First-principles data

Compound  Symmetry  Functional  Remark  Energy relative to the ordered P4212 structure [meV per atom]
Mo1 O6 Re1  No. 99  WC  doubtful: it includes the strain energy of another functional's geometry  -7.456